Calculated properties

Task: estimate the vdW-DF2 result for Td-tungsten ditelluride.
Answer: ΔE_f 0.0 eV per atom
Measurements on WTe2 (Pmn21) find a formation enthalpy of -38 kJ/mol (single crystal, 298.15 K, fluorine combustion calorimetry).